First-principles data

According to r2SCAN ΔSCF on r2SCAN+rVV10 geometries, a C atom (bonded to 3 H and C; 1.4 Å above the adsorbate-free surface's top heavy atom) of intact adsorbed AlEt2Cl on α-cristobalite SiO₂(101) slab with single (Q3) silanols at a coverage of 4.9 nm⁻² (areal coverage of 0.61 per square nanometer) (remark: its lab check passed, but had no case like this) has a C 1s core ionization energy (relative to the vacuum level of the surface with no adsorbate, calibrated using one experimental peak) of 289.89 eV.
At the r2SCAN ΔSCF on r2SCAN+rVV10 geometries level, a C atom (in C2H5S; bonded to 2 H, C and S) of reacted EtSH (split into C2H5S (on Al) and H (on O)) on clean α-Al₂O₃(1-102) (areal coverage of 0.82 per square nanometer) (remark: its lab check passed, but had no case like this; other products may be lower) shows a C 1s core ionization energy (relative to the vacuum level of the surface with no adsorbate, calibrated using one experimental peak) of 290.30 eV.
At the PBEsol on r2SCAN+rVV10 geometries level, a ferroelectric Pca2_1 Hf₀.₅Zr₀.₅O₂(001) film sandwiched between Mo(110) electrodes under short-circuit conditions (8 cation planes thick, ordered alloy, bcc Mo strained to fit the film, single domain, polarization counted from cubic fluorite, with Ge in place of all the outermost cations at its top interface, polarized toward the top interface) (remark: the same calculation in HSE06 missed its lab check; an interface reacted) shows a Φn (P pointing away from the interface) of 1.28 eV, an EC − EF at the interface that the polarisation points towards of 0.89 eV, a hole Schottky barrier height with polarization pointing away from the interface of 2.73 eV and a hole Schottky barrier height with polarization pointing toward the interface of 3.12 eV.
According to GGA-PBEsol, single-layer NbOI₂ with the NbOI₂ structure (under +4% uniaxial strain along the halogen-bridged direction, M–O chain axis clamped, relaxed from polar starting geometry) (remark: the same calculation in r2SCAN+rVV10 missed its lab check; it has no polar well) has a metal off-centering along the M–O chain direction of 0.024 Å.
According to r2SCAN-D4//ωB97X-D3(BJ), gaseous Fe(CO)4(PMe3) (name: tetracarbonyl(trimethylphosphine)iron) (remark: not checked against measurements) has a VDE of the anionic complex of weakly interacting fragments of 3.23 eV.
According to r2SCAN with HSE06 band edges, boron on the nitrogen site (B_N) in ordered Sc₀.₁₂₅Al₀.₈₇₅N (Cm) (ordered alloy, substitution at a 2a site surrounded by 4 aluminum atoms on average 1.94 Å away, grown to best favour this substitution, with boron and nitrogen chemical potentials of -0.7 and -3.05 eV referenced to the pure elements) (remark: the host itself is unstable; the chemical potentials are unsure; an unsure finite-size correction; not checked against measurements) has a formation energy E_f of the defect with charge +5 for a Fermi level at the top of the valence band of -3.74 eV.
At the LAK on r2SCAN geometries level, an O atom (bonded to 1 In and 2 Ga; 3.78 Å from the defect) at an O vacancy (charge +2; the missing O was bonded to 3 Ga; nearest metals Ga at 2.4 Å, Ga at 2.8 Å, Ga at 2.9 Å, Ga at 3.2 Å and Ga at 3.3 Å) in a-In–Ga–Zn–O with cation ratio In:Ga:Zn = 1:4:1 (remark: such values missed their lab check; a learned potential made the glass; includes a lasting rearrangement of the glass) shows a ¹⁷O quadrupole coupling constant (C_Q) of 4.08 MHz.
According to r2SCAN with HSE06 band edges, rhenium on the indium site (Re_In) in ordered In₀.₂₅Al₀.₇₅As (P-43m) (alloy with ordered site occupancies) (remark: such peaks were too low in GaN) has a PL band maximum ħω_max for radiative capture of a CBM electron in charge state +1 of 1.27 eV.
According to r2SCAN molecular dynamics, the recoil ejection of Hf from the surface of bare monoclinic HfO₂(-111) slab (kick 50° from the outward normal at a random open azimuth to the Hf atom, which has 6 Hf-O bonds to the surface and lies 0.91 Å below the highest atom, 1.31 nm² cell at 0 K, one trajectory after a recoil of 37.87 eV, the departing fragment being the kicked atoms with any ligands that hung on them, less any that have broken away) has a Δz of the departing fragment at 113.16 fs of 3.53 Å, a Δz of the departing fragment at 141.49 fs of 4.00 Å, a Δz of the departing fragment at 176.2 fs of 4.53 Å and a Δz of the departing fragment at 205.92 fs of 5.02 Å.
At the r2SCAN meta-GGA level, a defect pair of indium on the gallium site and silicon on the gallium site (In_Ga–Si_Ga) in alpha-GaN (defect charge of +1) shows a N Bader charge (one atom, 1.1 Å from the defect center) of -1.85 e, a mean Bader charge per atom for 2 N atoms lying 2.4 Å from the defect center of -1.86 e, a mean Bader charge per atom for 2 N atoms lying 2.7 Å from the defect center of -1.60 e, a N Bader charge (one atom, 3.2 Å from the defect center) of -1.86 e, a N Bader charge (one atom, 3.5 Å from the defect center) of -1.59 e and a mean Bader charge per atom for 2 Ga atoms lying 3.5 Å from the defect center of 1.62 e.
According to r2SCAN meta-GGA, a substitutional zirconium dopant (Zr_C) in cubic diamond (C) (M_tot = 1 μ_B at q = +1, M_tot = 0 μ_B at q = 0) (remark: such energies were too low in their lab check) has a vertical emission energy for radiative electron capture at charge state +1 of 3.96 eV and an E_opt (vertical), hole photoionization to the valence band from charge +1 of 0.40 eV.
At the HSE06 on r2SCAN geometries level, a Ga atom (bonded to 4 O; 3.74 Å from the defect) at interstitial H (charge +1; as a hydroxyl; nearest metals In at 2.6 Å, Ga at 2.6 Å, In at 2.7 Å, In at 2.8 Å and In at 3.5 Å) in a-In-Ga-O (cation ratio In:Ga = 2:1) (remark: such values missed their lab check; a learned potential made the glass) shows a ⁷¹Ga QCC (C_Q) of 14.3 MHz.
At the r2SCAN meta-GGA level, a defect pair of calcium on the yttrium site and an interstitial hydrogen atom (Ca_Y–Hᵢ) in cubic Y₂O₃ (charge 0, on the Y site with 6 O at 2.28 Å, atom: O with 1 H at 0.99 Å, 3 Y at 2.34 to 2.62 Å, 1 Ca at 2.45 Å and 1 O at 2.80 Å, 1.0 Å from the defect) shows a ground-state Bader charge of O of -1.43 e and a Δq_Bader(O) relative to the pristine bulk of 0.04 e.
At the transition-state theory on rev-vdW-DF2 with r2SCAN+rVV10's prefactor level, a single Au adatom on monolayer h-BN under 1.5% of biaxial tension (remark: the same calculation in r2SCAN+rVV10 missed its lab check on barriers; only a scale, as the barrier is under 3 kT) shows a hopping rate per path in the easiest direction at 25 °C of 2.5e+11 s⁻¹, a hopping rate per path in the easiest direction at 100 °C of 3.5e+11 s⁻¹, a hopping rate per path in the easiest direction at 250 °C of 5e+11 s⁻¹ and a hopping rate per path in the easiest direction at 400 °C of 6.2e+11 s⁻¹.
At the ωB97M-V/SMD//B3LYP-D4 level, the aqueous cleavage of the Ge-Si bond of GeH(SiH3)(OH)-SiH3 (a cluster model of SiGe) by water (helped by NH3) (3 further explicit waters, etchant at 1 mol/L, associative path) (remark: this method missed its lab check; in ωB97M-V/SMD it lies below a neighboring minimum, so is no barrier from that side) shows a ΔG‡(TS1) vs. separated reactants (Ge–O formation + H transfer, 25 °C) of 45.0 kJ mol⁻¹.
According to transition-state theory on r2SCAN+rVV10, the reaction Sn-O + NH3 → Sn-NH2 + H-O of one molecule with one Sn-O bond in amorphous ZnSnO3 (at one 2.04 Å bond picked as typical, with the attacked Sn bonded to 6 O, and the leaving O to 2 Sn and 1 Zn at angles of 127° and 128° to the bond) (remark: not checked against measurements; a learned potential made the glass; other bonds change too; may be several orders of magnitude too high; the search is unsure in glasses with a metal; includes the molecule's move from another atom, where it may react more easily; rough, as the saddle's unstable mode wasn't resolved; a higher saddle may lie on the way; no tunnelling or back reaction) has a lg k at 25 °C (rate constant k in s⁻¹, reactant molecule already beside the bond) of -6.3.